Calculated properties

Compound & Space group & Case & Functional & Remark & Result \\
\hline
TaVO5 & Pmm2 & +1.5% shear strain between [010] and [001] & r2SCAN & - & hole mass (harmonic mean over directions) 2.432 m_e; energy relative to the unstrained cell 0.556 meV/atom; shear stress 0.913 GPa \\
MgZnSi2O6 & R3 & -3.6% uniaxial strain along [11-20] & PBE+D3(BJ) & doubtful & hole mass (harmonic mean over directions) 2.117 m_e \\
W3MoTe8 & P-6m2 & -1.2% uniaxial strain along [11-20] & PBE & - & hole mass (harmonic mean over directions) 0.523 m_e \\
MgZnO2 & P3m1 & +2% equibiaxial strain in (10-10), other strain components zero & PBE & doubtful & hole mass (harmonic mean over directions) 0.743 m_e \\
Zn4Te3Se & P-43m & - & r2SCAN+D3(BJ) & - & hole mass (harmonic mean over directions) 0.240 m_e \\
In2GaAlAs4 & Pmm2 & -2.4% equibiaxial strain in (100), other strain components zero & PBE+D4 & - & hole mass (harmonic mean over directions) 0.094 m_e; energy relative to the unstrained cell 14.57 meV/atom; mean in-plane stress, positive in tension -3.982 GPa \\
MgHfO3 & Cm & - & r2SCAN & doubtful & hole mass (harmonic mean over directions) 1.355 m_e \\
o-HfO2 & Pca21 & +2% equibiaxial strain in (001), other strain components zero & PBE & - & hole mass (harmonic mean over directions) 1.957 m_e; mean in-plane stress, positive in tension 7.803 GPa \\